First-principles data

| Formula | Space group | Method | Remark | Result |
|---|---|---|---|---|
| rhombohedral Al$_2$Sb$_3$F$_{15}$ | R3, rhombohedral | r2SCAN | - | shear modulus 14 GPa; Young's modulus (Y) 37 GPa |
| cubic Ir$_4$Cu$_3$O$_{12}$ | Im-3, cubic | r2SCAN+U | the magnetic order is undecided | largest atomic magnetic moment 0.63 μ_B; saturation magnetisation μ_0M_s 0.47 T; Fermi-level spin polarization magnitude 27 %; energy change from FM to the most stable non-FM ordering 2 meV per magnetic atom |
| TiSiOF6 | P-1 | r2SCAN+rVV10 | - | atomic volume 13 A^3/atom |
| monoclinic NbPdAgO$_4$ | P2$_1$/m, monoclinic | r2SCAN | - | atomic volume 13 A^3/atom |